DFT results

Compound, Symmetry, Method, Result
CoFeSe4, P2/m, r2SCAN+rVV10, "electrons per atom (filled shells, Co 3d) 7.7; band centre from the Fermi level (filled shells, Co 3d) -1.77 eV; electrons per atom (filled shells, Fe 3d) 6.4; band centre from the Fermi level (filled shells, Fe 3d) -3.23 eV; electrons per atom (filled shells, Se 4p) 4.4; band centre from the Fermi level (filled shells, Se 4p) -3.46 eV"
ScZr5Ga3, P63/mcm, DFT (r2SCAN), volume 20 Å³/atom